HSE06 gives Ir4GeSi in P4/mmm (remark: without LO-TO splitting) a top optical phonon of 397 cm⁻¹.
HSE06 gives NbNiCuAl in F-43m a calculated band gap of 0.00 eV.
PBEsol gives ScIr2In in P4/mmm a lowest optical phonon at the zone centre (negative if imaginary) of 110.1 cm⁻¹, a resistivity from phonons at 300 K (in the basal plane) of 11.33 μΩ cm, a resistivity from phonons at 300 K (along c) of 7.488 μΩ cm, an electron-phonon coupling constant λ of 0.096 and an electrons' mean free path at 300 K of 33.36 nm.
rMGGAC predicts that LiSr2NS in P4/mmm (on the lattice of LiCa2NS) (remark: doubtful: the gap is so narrow that the bands may be crossed or inverted) has a calculated smallest direct gap of 0.243 eV.
MACE-MPA-0 (machine-learned potential) predicts that Fe2Pd in Cmmm has an energy of formation of 0.03 eV per atom.
r2SCAN gives RuIr3 in Pmmm (remark: without LO-TO splitting) a top optical phonon of 211 cm⁻¹.
r²SCAN+D3(BJ) gives Zr2S2SeTe in P3m1 (remark: without LO-TO splitting) a top optical phonon of 322 cm⁻¹.
PBEsol predicts that NiAuIn2 in R3m has a volume of 18.7 Å³ per atom.